First-principles data

* aqueous half-reaction [WO(OH)4(H2O)]⁻ + H⁺ + e⁻ ⇌ [W(OH)5(H2O)]⁻: ωB97M-V/C-PCM//B3LYP-D4 with no outer waters (remark: the same calculation in ωB97M-V/SMD missed its lab check) standard reduction potential vs. SHE -1.25 V
* the aqueous cleavage of the Si-Si bond of Si(SiH3)2(OH)-SiH3 (a cluster model of silicon) by HO2⁻ (keeping its O-O bond), 3 further explicit waters, etchant at 1 mol/L, associative path: PBE0-D3(BJ)/SMD//B3LYP-D4 (remark: this method missed its lab check) G_rel of the product complex (25 °C, reference: infinitely separated reactants) -62.3 kJ/mol